formula, system, method, remark, stable charge across the gap of 4H-SiC [e]
"near-interface Si_C centre for SiO2 on the polar faces of 4H-SiC, interface model 3", "Si-coordinated site (CN = 4) in 4H-SiC, d = 0.7 Å from interface 1, (0001) Si face in contact with SiO2", TASK, one site in one model; shallow levels aren't counted, 0.00